PBEsol run on orthorhombic Au₂Al (001) (Pnma), 4.4 Å film (remark: doubtful) finished: mean density of states in a window of roughly ±0.2 eV centred on E_F = 0.520 states/eV per atom